Simulation summary

Formula	System	Functional	Bader net charge Q_ads [e]	ΔWF on adsorption [eV]	Highest harmonic vibrational frequency of the adsorbate [1/cm]
BH3 adsorbed on Ru(10-15) precovered with 1.8 acac per nm²	1.69 nm² cell, acac: acetylacetonate	rev-vdW-DF2	-0.34	-0.01	2041
atomic N adsorbed on Ir(111) precovered with 1.9 (MeCp) per nm²	cell cross-section 1.61 nm^2	rev-vdW-DF2	-0.79	0.03	536
atomic N adsorbed on Rh(111) precovered with 1.9 (MeCp) per nm²	cell cross-section 1.57 nm^2	rev-vdW-DF2	-0.72	0.03	519